First-principles data

We ran DFT (PBE) on SrMnSO2 in P4/mmm and found that its mean density of states in a window of roughly ±0.4 eV centred on E<sub>F</sub> is 0.302 states/eV per atom and its maximum spin magnetic moment on a single atom is 2.617 μ_B.
We ran DFT (PBEsol) on Mg1 O3 Sn1 in No. 155 and found that its D<sub>calc</sub> is 5.607 g cm⁻³, its average nearest-neighbor distance is 2.045 Å, its a is 5.257 Å, its lattice parameter c is 14.18 Å and its mean distance d<sub>avg</sub> of the 6 nearest atoms from the Mg site is 2.122 Å.
When Pb4SSe3 in P4/mmm is calculated with DFT (PBEsol), the a is 4.270 Å, the lattice parameter c is 12.12 Å, the D<sub>calc</sub> is 8.250 g cm⁻³ and the average nearest-neighbor distance is 2.999 Å.
We ran DFT (PBEsol) on L11 PtAg and found that its B<sub>0</sub> is 200 GPa.
When MgZr3 in Pm-3m is calculated with DFT (PBEsol), the B<sub>0</sub> is 85 GPa.
When Ge1 Pd1 Pt1 Si1 in No. 11 is calculated with PET-OMat-S (machine-learned potential), the volume is 16.0 Å^3/atom.
When Hf2 N5 Ti1 Zr2 in No. 107 (applied [001]–[110] shear of +3.6%) is calculated with PET-OMAD-S (machine-learned potential), the strain energy per atom is 4.865 meV per atom and the σ<sub>shear</sub> is 3.822 GPa.
When Ca1 Cu1 O1 S1 in No. 47 (at 10 gigapascals) is calculated with DFT (PBE), the first-shell Ca bond distance (max.) is 2.733 Å and the volumetric strain is -11.30 %.